HSE06 predicts that a regular Si-O bond near the o-HfO2(100)/a-SiO2 interface (0.6 Å into the amorphous SiO2 from interface 1, total charge 0, reaction: among the atoms of Si-O + H2O, a step that breaks Hf-O, Hf-O and O-H and forms Hf-O and O-H) (remark: one path at one site in one model; a more direct path may be much lower; not checked against measurements) has an E_a,fwd of 1.92 eV and a backward barrier of 0.40 eV.